Calculated properties

* hafnium digermanide (Cmcm, orthorhombic): linear response in r2SCAN electron-phonon coupling λ in r2SCAN 0.33